Computed values

The reaction [C3H7O]* + Hf(NMe2)4 → NMe2* + [C3H7O]Hf(NMe2)3 (Hf(NMe2)4 = tetrakis(dimethylamido)hafnium) at a full inhibitor layer of isopropanol (bound by iPrOH → C3H7O* + ½ H2; 4.0 per nm²) on clean W(110) surface (at a gas pressure of 10 Pa, in a 1.48 nm² simulation cell) was studied in transition-state theory on rev-vdW-DF2//r²SCAN+rVV10 (remark: not checked against measurements; a structure isn't fully relaxed; from a constrained structure, not a true saddle; includes a rearrangement of the surface; the final products' energy is unknown; the top may be a constrained point on the way into the layer; with estimated vibrations), where its log10 of the net turnover frequency in s⁻¹ at 150 °C, neglecting competing reactions equals -28.6, its log10 of the net turnover frequency in s⁻¹ at 250 °C, neglecting competing reactions equals -24.5 and its log10 of the net turnover frequency in s⁻¹ at 350 °C, neglecting competing reactions equals -21.6.
The reaction ZnEt2 → ZnEt* + Et* (ZnEt2 = diethylzinc) on amorphous Al2O3 surface with an OH density of 7.2 nm⁻² (at a gas pressure of 10 Pa, in a 1.11 nm² simulation cell) was studied in transition-state theory on optB88-vdW//r²SCAN+rVV10 (remark: r2SCAN+rVV10 missed its lab check on sticking probabilities; a higher saddle may lie on the way; a lower path may exist; one patch of a glass that a learned potential made; other bonds change too; the product can fall back, so it assumes a further step that takes 1 s; the product is barely a minimum; the slab has a lower form; with estimated vibrations), where its log10 of the net turnover frequency in s⁻¹ at 150 °C, neglecting competing reactions equals -16.7, its log10 of the net turnover frequency in s⁻¹ at 250 °C, neglecting competing reactions equals -16.3, its log10 of the net turnover frequency in s⁻¹ at 350 °C, neglecting competing reactions equals -15.9 and its log10 of the net turnover frequency in s⁻¹ at 450 °C, neglecting competing reactions equals -15.7.
The reaction [C4H9S]* + GaCl3 → Cl* + [C4H9S]GaCl2* at a full inhibitor layer of butanethiol (bound by BuSH → C4H9S* + ½ H2; 5.9 per nm²) on clean Mo(110) surface (at a gas pressure of 10 Pa, in a 1.54 nm² simulation cell) was studied in transition-state theory on r²SCAN+rVV10 (remark: not checked against measurements; from a constrained structure, not a true saddle; the top may be a constrained point on the way into the layer; with estimated vibrations), where its log10 of the net turnover frequency in s⁻¹ at 150 °C, neglecting competing reactions equals -16.6, its log10 of the net turnover frequency in s⁻¹ at 250 °C, neglecting competing reactions equals -13.5 and its log10 of the net turnover frequency in s⁻¹ at 350 °C, neglecting competing reactions equals -11.3.
The reaction MoOF4 → MoOF3* + F* on amorphous Ta2O5 with 4.7 OH per nm² (1.27 nm² cell, gas at 10 Pa) was studied in transition-state theory on ωB97M-V//r²SCAN+rVV10 (remark: r2SCAN+rVV10 missed its lab check on sticking probabilities; includes a surface proton's move; one patch of a glass that a learned potential made; the product can fall back, so it assumes a further step that takes 1 s; the slab has a lower form; with estimated vibrations), where its log10 of the net turnover frequency in s⁻¹ at 150 °C, neglecting competing reactions equals -3.9, its log10 of the net turnover frequency in s⁻¹ at 250 °C, neglecting competing reactions equals -3.1, its log10 of the net turnover frequency in s⁻¹ at 350 °C, neglecting competing reactions equals -3.6 and its log10 of the net turnover frequency in s⁻¹ at 450 °C, neglecting competing reactions equals -4.9.
Within transition-state theory on HSE06-D3(BJ)//r²SCAN+rVV10, the reaction O-[C6H11]* + HfCp(NMe2)3 → O-Hf(C5H5)(NMe2)2* + [C6H11]NMe2 (HfCp(NMe2)3 = (cyclopentadienyl)tris(dimethylamido)hafnium) at a full inhibitor layer of 3-hexyne (bound by hexyne + H* → C6H11*; 2.5 per nm²), less one molecule per cell, on amorphous HfO2 surface with an OH density of 6.7 nm⁻² (at a gas pressure of 10 Pa, in a 1.19 nm² simulation cell) (remark: not checked against measurements; an unconfirmed saddle; one patch of a glass that a learned potential made; with estimated vibrations) is found to have a log10 of the net turnover frequency in s⁻¹ at 150 °C, neglecting competing reactions of -12.4, a log10 of the net turnover frequency in s⁻¹ at 250 °C, neglecting competing reactions of -10.8 and a log10 of the net turnover frequency in s⁻¹ at 350 °C, neglecting competing reactions of -9.6.
Within transition-state theory on rev-vdW-DF2//r²SCAN+rVV10, the reaction Ru(EtCp)2 → C14H17Ru* + H* (by C-H scission; Ru(EtCp)2 = bis(ethylcyclopentadienyl)ruthenium) at a full inhibitor layer of acetic acid (bound by AcOH + OH* → C2H3O2* + H2O; 5.7 per nm²) on OH-covered wurtzite CoO(0001) (5.7 bridging OH/nm²) as a model for the native oxide on Co (at a gas pressure of 10 Pa, in a 1.40 nm² simulation cell) (remark: not checked against measurements; a higher saddle may lie on the way; the product can fall back, so it assumes a further step that takes 1 s; this method nearly closes the oxide's gap; with estimated vibrations) is found to have a log10 of the net turnover frequency in s⁻¹ at 150 °C, neglecting competing reactions of -37.0, a log10 of the net turnover frequency in s⁻¹ at 250 °C, neglecting competing reactions of -32.7 and a log10 of the net turnover frequency in s⁻¹ at 350 °C, neglecting competing reactions of -29.7.
Within transition-state theory on optB88-vdW//r²SCAN+rVV10, the reaction HfCl4 → HfCl3* + Cl* at a full inhibitor layer of 2,2,6,6-tetramethyl-3,5-heptanedione (enol) (bound by Hthd → C11H19O2* + ½ H2; 1.9 per nm²) on clean Ru(0001) surface (at a gas pressure of 10 Pa, in a 1.57 nm² simulation cell) (remark: not checked against measurements; a higher saddle may lie on the way; other bonds change too; the inhibitors move aside, over an unknown barrier; with estimated vibrations) is found to have a log10 of the net turnover frequency in s⁻¹ at 150 °C, neglecting competing reactions of 4.2, a log10 of the net turnover frequency in s⁻¹ at 250 °C, neglecting competing reactions of 4.1 and a log10 of the net turnover frequency in s⁻¹ at 350 °C, neglecting competing reactions of 4.1.
Within transition-state theory on r²SCAN+rVV10, the reaction Ru(tmm)(CO)3 → Ru(tmm)(CO)2* + CO (Ru(tmm)(CO)3 = tricarbonyl(trimethylenemethane)ruthenium) at a full inhibitor layer of benzotriazole (bound by benzotriazole + OH* → C6H4N3* + H2O; 2.1 per nm²) on amorphous SiO2 surface with an OH density of 4.1 nm⁻² (at a gas pressure of 10 Pa, in a 1.45 nm² simulation cell) (remark: not checked against measurements; an unconfirmed saddle; one patch of a glass that a learned potential made; the slab has a lower form; with estimated vibrations) is found to have a log10 of the net turnover frequency in s⁻¹ at 150 °C, neglecting competing reactions of -18.9, a log10 of the net turnover frequency in s⁻¹ at 250 °C, neglecting competing reactions of -15.6 and a log10 of the net turnover frequency in s⁻¹ at 350 °C, neglecting competing reactions of -13.4.